DFT results

When aqueous [Hf(C6H4O2)(H2O)6]²⁺ (dodecahedral, singlet, ligand bound by 2 phenolic O; ligand, in any protonation state: catecholate) is calculated with ωB97M-V/SMD//B3LYP-D4 with no outer waters, the IAO charge on Hf is 1.78 e, the intrinsic atomic orbital charge on the catecholate ligand is -1.08 e, the IAO charge per coordinated H2O (avg.) is 0.22 e and the max q_IAO(H) is 0.448 e.